With DFT (PBEsol), we obtain for v_Ga[0] in cubic GaP (32-atom host supercell) an average outward displacement of the defect's nearest neighbors of -0.157 Å and a maximum host-atom displacement of 0.157 Å.